Calculated properties

N-decorated O vacancy near the interface of amorphous HfO<sub>2</sub> on amorphous SiO<sub>2</sub>, 1.5 Å into the amorphous SiO2 from interface 1 | HISS (remark: one site in one model; shallow levels aren't counted) | q(E<sub>F</sub> = E<sub>VBM</sub>), a-HfO<sub>2</sub>: 1 e | defect charge state with the Fermi level at the conduction band edge of amorphous HfO<sub>2</sub>: -1 e
hydroxylated α-Al2O3(0001), with 15.3 bridging OH per nm², then modified (added HCl: 0.7 per nm²), recoil ejection of Cl from the surface, kick along the outward normal to the Cl atom, which has no covalent bonds to the surface and is outermost, 1.37 nm² cell at 0 K, one trajectory after a recoil of 6.084 eV | r2SCAN molecular dynamics | upward displacement of the Cl atom at 10.3 fs: 0.58 Å | upward displacement of the Cl atom at 19.3 fs: 1.06 Å | upward displacement of the Cl atom at 28.3 fs: 1.51 Å | upward displacement of the Cl atom at 38.8 fs: 2.00 Å | upward displacement of the Cl atom at 50.8 fs: 2.54 Å
gaseous Sr(allyl)2, name: bis(allyl)strontium | G0W0@ωB97X-D3(BJ)//ωB97X-D3(BJ) (remark: not checked against measurements) | ionization energy of occupied level 2, counted from the highest, degenerate levels grouped: 10.7 eV | ionization energy of occupied level 3, counted from the highest, degenerate levels grouped: 11.2 eV | ionization energy of occupied level 4, counted from the highest, degenerate levels grouped: 12.4 eV | ionization energy of occupied level 5, counted from the highest, degenerate levels grouped: 12.9 eV | ionization energy of occupied level 6, counted from the highest, degenerate levels grouped: 14.3 eV | ionization energy of occupied level 7, counted from the highest, degenerate levels grouped: 15.6 eV
fluorinated TiO<sub>2</sub> anatase (101) carrying 5.2 atop and 5.2 bridging F per square nanometre, after each of 0.9 O per square nanometre was replaced by 2 F, 1.16 nm² cell | r2SCAN+rVV10 (remark: a rebuilt layer, which a real surface needn't reach) | HOMO level of the slab's upper half relative to vacuum: -9.35 eV | E<sub>CBM</sub> − E<sub>vac</sub> for the slab's top half: -6.51 eV
amorphous multicomponent oxide with In, Ga and Zn cations in a mole ratio of 2:1:2, O atom (bonded to 2 In and 1 Zn at 1.98 to 2.12 Å), defect-free, quenched sample 7 | r²SCAN (remark: such values missed their lab check; a learned potential made the glass) | C_Q (e²qQ/h) of ¹⁷O: 3.44 MHz | asymmetry parameter of the nuclear quadrupole interaction: 0.36
GaSb, sulfur at the antimony position, charge +1, no free-carrier scattering | r2SCAN + T-matrix and Boltzmann transport (remark: this method missed its lab check on dopants that give free carriers; the defect's scattering is probably a little low) | critical defect density n<sub>c</sub> for a 10% loss of lattice thermal conductivity (LTC) at 300 K: 2.4e+19 cm⁻³ | critical defect density n<sub>c</sub> for a 50% loss of lattice thermal conductivity (LTC) at 300 K: 3.1e+20 cm⁻³
hydroxylated monoclinic HfO<sub>2</sub>(-111) surface (2.3 terminal OH/nm², 2.3 bridging OH/nm²), C atom (bonded to 3 H and C) of intact adsorbed HNEtMe, coverage 0.76 per nm² | r2SCAN ΔSCF on r2SCAN+rVV10 geometries (remark: not checked against measurements) | core-level C 1s binding-energy shift (relative to C bonded to 3 H and C in gaseous HNEtMe): -0.63 eV | initial-state part of the C 1s shift (relative to C bonded to 3 H and C in gaseous HNEtMe): 0.50 eV | final-state (screening) part of the C 1s shift (relative to C bonded to 3 H and C in gaseous HNEtMe): -1.13 eV
ligand-exchange intermediate for RhCl(CO)<sub>2</sub>(g) + BBr<sub>3</sub>(g) → RhBr(CO)<sub>2</sub>(g) + BBr<sub>2</sub>Cl(g), singlet, with both the old and the new bonds | ωB97X-D3(BJ) | r_B–Cl (bond formed during the reaction): 1.92 Å | Mayer bond order for the boron–chlorine bond established in the course of the reaction: 0.85
amorphous ternary oxide containing gallium and zinc in a mole ratio of 2 to 1, O atom (bonded to 2 Ga and 1 Zn; 2.82 Å from the defect) at an O vacancy holding one H (charge +1; as H on metal; the missing O was bonded to 2 Ga and 1 Zn; nearest metals Zn at 1.9 Å, Ga at 2.0 Å, Ga at 2.5 Å, Ga at 3.1 Å and Ga at 3.2 Å) | r²SCAN (remark: not checked against measurements; a learned potential made the glass; without the cell's charged background, about 0.2 eV higher per unit of positive charge; with the core hole its sign may differ) | initial-state O 1s core-level shift (CLS) from the mean O binding energy in the defect-free film: 0.27 eV | O 1s binding energy shift without final-state effects, relative to the same atom in the absence of the defect: 0.17 eV
diamond cubic Si in Fd-3m, Pt on Si's site next to S on Si's site, charge 0, spin 1, about C3v symmetry, nucleus: Si with 4 Si at 2.35 to 2.36 Å, 5.81 Å from the atom with the most spin, mean of 3 alike | PBEsol on HSE06 geometries (remark: the ground state is unsure; a mean over unlike nuclei or directions; not a gapped ground state in this method; sensitive to the k-mesh) | Voronoi atomic spin population ρ: 0.012 electrons
Ti-N scission by HF<sub>2</sub>⁻ at an oxidized Ti nitride surface (aqueous, cluster model TiF<sub>3</sub>-NH<sub>2</sub>), 3 further explicit waters, etchant at 1 mol/L, a path on which the metal first binds the new group | ωB97M-V/SMD//B3LYP-D4 (remark: this method missed its lab check; another path, with a much lower barrier, may be taken instead; the metal has fewer neighbors than in many solids, so may react far more easily than its film; the metal may hold too few waters; ωB97M-V's barriers on metals are below measured ones) | Gibbs free energy of activation ΔG‡ at 25 °C for the greatest climb from the reactants or any previously reached minimum: 45.5 kJ/mol | log10 of the reaction rate per bond in 1/s from the Eyring equation at 25 °C with 1 M etchant: 4.8
protolytic elimination of HF from MoF<sub>5</sub> + N<sub>2</sub>H<sub>4</sub> to form Mo(NH<sub>2</sub>NH)F<sub>4</sub> in the gas phase | PBE0-D3(BJ)//ωB97X-D3(BJ) (remark: the same calculation in ωB97M-V missed its lab check on transition metals' reaction enthalpies) | enthalpy change from reactants to products at 298 K: -46.6 kJ/mol